DFT results

Rb2SbCl6 [Fm-3m], (111) surface, 11.7 Å film by optB88-vdW → density of electronic states g(E) within roughly 0.2 eV on either side of the Fermi level 0.400 states/eV per atom